| formula | symmetry | method | theoretical band gap E_g [eV] | experiment |
|---|---|---|---|---|
| SnS₂ (tin disulfide) | I4̄2d | MS2 | 2.43 | SnS2 (P-3m1): band gap = 2.28 eV (single crystal, p-type, halogen-free vapor transport, 5% excess sulfur) |